RPBE predicts that an As dangling bond (back-bonded to two Ga and one Al) near the Al2O3/As-terminated GaAs(001) interface (1.0 Å into the GaAs from interface 2, the lower As-terminated (001) face of GaAs against Al2O3, total charge 0, reaction: As-H + HF → As-F + H2) (remark: one path at one site in one model; an end point may not be fully relaxed; the path dips below its end; not checked against measurements) has a ΔE_rxn of 0.01 eV.

RPBE//r²SCAN+rVV10 predicts that the reaction GaCH3(g) + H* → GaH(CH3)* (insertion in a surface bond) at a surface Ge atom on H-covered Ge(110) (1.36 nm² cell) (remark: not checked against measurements) has a surface reaction barrier from the adsorbed reactant, E_act of 0.42 eV, a transition state energy with respect to the isolated reactants of 0.53 eV, a ΔE‡_rev of 1.33 eV and a max(Ej − Ei) over all states i and later states j of the reaction path of 0.53 eV.

r²SCAN+rVV10 predicts that a substrate-free Hf0.5Zr0.5O2 film 3 cation layers thick, cut parallel to the (-111) plane of the monoclinic P21/c crystal (alternating Hf and Zr planes, 4 O per surface per 44 Å² cell replaced by 2 F each) (remark: not checked against measurements; the k-mesh can miss a band edge) has a higher of the two faces' vacuum levels minus the valence band edge energy of 9.84 eV, an ionisation energy on the lower-vacuum-level side of 9.80 eV, an electron affinity of the surface with the higher vacuum level of 4.86 eV and a lower-vacuum-level-side electron affinity of 4.81 eV.

HISS predicts that interstitial H in theta-Al2O3 (C2/m) (net spin 1 μB at charge 0 and 0 μB at charge -1) (remark: one charge is never the lowest (negative U); from an extrapolated curve; such barriers missed their lab check, and real ones can be far lower) has a hole capture barrier Eb (classical, CCD, initial charge state q = -1) of 0.40 eV.

r²SCAN molecular dynamics predicts that the recoil ejection of GaCl from the surface of initially bare amorphous InGaZnO4, then with 7.7 HCl per nm² added (kick along the outward normal to the group GaCl as a whole with ligands that it shared with its neighbours, which has 3 Ga-O, 1 Ga-Cl and 1 Cl-Zn bonds to the surface and whose Ga lies 4.11 Å below the highest atom, 1.16 nm² cell at 0 K) (remark: not checked against measurements; may be off, as the trajectory didn't conserve energy well; may be lower, as a weaker kick's trajectory was cut short; it passes close to another atom; a learned potential made the glass; the threshold for a recoil of one of its atoms alone could be quite different) has a threshold recoil energy for ejection of Ga as GaCl2(OH) of 12.2 eV.

rev-vdW-DF2 predicts that NH3 adsorbed on Al-terminated D023-ZrAl3(110) has a ΔZPE_ads of 0.1 eV, a q_Bader(ads) of -0.05 e, a ΔΦ_ads at an area of 1.47 nm² per adsorbate of -0.60 eV and a top harmonic vibrational frequency of the adsorbed species of 3415 1/cm.

DD-PBE0 on HSE06 geometries predicts that the (Ti_Mg–V_Mg) defect complex in rock-salt magnesia (charge -1, spin 1/2, about Cs symmetry, nucleus: O with 1 Ti at 2.10 Å and 5 Mg at 2.11 to 2.12 Å, 2.1 Å from the atom with the most spin, mean of 2 alike) has an isotropic ¹⁷O HFCC of 0.41 MHz, a ¹⁷O dipolar hyperfine coupling T (A∥ = a_iso + 2T) of -3.72 MHz, a ¹⁷O quadrupolar coupling constant CQ of 0.78 MHz and a net spin within the atom's Voronoi cell of 0.026 electrons.

HSE06 predicts that the (Sc_Al–N_i) defect complex in wurtzite aluminum nitride (charge +2, spin 1/2, about Cs symmetry, nucleus: N with 1 N at 1.18 Å, 1 Al at 1.93 Å and 1 Sc at 2.34 Å, part of the defect and with the most spin, mean of 2 alike) has a ¹⁴N isotropic hyperfine coupling constant of 15.4 MHz, an axial part b of the ¹⁴N hyperfine interaction (A∥ = a_iso + 2b) of 23.2 MHz, a quadrupolar coupling constant CQ for nitrogen-14 of 5.00 MHz, an asymmetry of the EFG tensor of 0.15, a net spin within the atom's Voronoi cell of 0.399 electrons and an integrated s spin density inside the atomic PAW sphere of 0.009 electrons.